Simulation summary

Formula; Symmetry; System; Method; Density of states N(E) averaged over approximately EF ± 0.2 eV [states/eV per atom]; Average band velocity magnitude at EF [10⁵ m/s]
NbW; No. 65; on the lattice of WMo; GGA-PBEsol; 0.562; 8.227